First-principles data

adsorbed CO on bare Pt(111), adsorbed without dissociation, 0.94/nm²; rev-vdW-DF2 (remark: the same calculation in r2SCAN+rVV10 missed its lab check); E_ads (negative for stable adsorption): -1.91 eV